Q: What does DFT-r2SCAN give for Bi2O2(TeO3) (space group Cm)?
A: The high-frequency dielectric constant is 5.18.

Task: estimate the DFT-r2SCAN result for the Sc-Re-Al compound Sc4Re5Al3 (space group P-6m2).
Answer: mass density 9.46 g/cm³, formation energy ΔE_cp relative to the most competing phases 15 meV/atom, E_coh 5.83 eV/atom and total density of states (TDOS) at E_F 0.49 per eV per atom

Q: What does G0W0@r²SCAN give for alpha-LiMgP (start: r²SCAN)?
A: The G0W0-corrected r2SCAN minimum direct band gap is 3.79 eV and the direct QP gap minus fundamental QP gap (G_0W_0 from r2SCAN) is 1.05 eV.

Q: What does DFT-r2SCAN give for thallium indium bromide (TlIn2Br3) (space group Cmcm)?
A: The m*_DOS,e is 0.45 mₑ, the smallest principal value of the conduction-band effective mass tensor is 0.19 mₑ, the maximum directional electron effective mass is 0.41 mₑ, the vertical energy gap from the conduction band edge to the next band up is 0.76 eV, the density of states effective mass of holes m_dh is 0.77 mₑ and the smallest principal effective mass of holes is 0.18 mₑ.